According to a qubit's simulation, Pb₃Bi (#221) (resistance: 4, gap: 1.91) has a qubit's frequency of 49.3 GHz.